Simulation summary

With DFT-r2SCAN, we obtain for tetragonal Au₅PtY₄Ca₂ (#139) an E_form of -0.96 eV per atom.

Calculations on tetragonal PdPtAl₂ (#123) with DFT-HSE06 (remark: doubtful: it includes the strain energy of another functional's geometry) yield an E_form of -1.08 eV per atom.